Ti2Fe3Pt4 (C2/m), (001) surface, 7.7 Å film | PBEsol+SOC | work function: 4.42 eV
Cu2PSe4 (I-42m) | HSE06 | theoretical band gap: 0.00 eV
Ti4CrN5 (I4/mmm) | PBEsol (remark: not the ground state) | elastic constant C13: 130.7 GPa | elastic constant C33: 628.4 GPa | elastic constant C44: 149.8 GPa | largest spin moment on one atom: 2.010 μB | Poisson's ratio (Hill average): 0.239 | longitudinal speed of sound in a polycrystal: 9.778 km/s
CaZnPH (R-3m), (11-20)-oriented surface, 6.0 Å thick film | LDA (remark: doubtful: it includes the strain energy of another functional's geometry) | surface energy: 1.03 J/m2
CuAl2-type AgIn$_2$, Ru at the In position, doped with 25% ruthenium | HSE06 | density of states within about 0.4 eV of the Fermi level: 0.412 states/eV per atom
MgAl2Se4 (P-42m), neutral Se-on-Mg antisite, 28-atom cell | B1WC | theoretical widest gap near the Fermi level: 2.200 eV | theoretical gap between filled and empty levels: 2.200 eV
VTiTaO$_6$ (P4$_2$nm), neutral O interstitial, simulation box of 36 atoms | r2SCANh | theoretical widest gap near the Fermi level: 0.671 eV | theoretical gap between filled and empty levels: 0.210 eV | net spin moment of the cell: 6 μB | largest spin moment on one atom: 1.544 μB
PdAuCu$_2$Sn$_2$ (Imma) | LDA (remark: doubtful: it includes the strain energy of another functional's geometry) | energy of formation: -0.16 eV/atom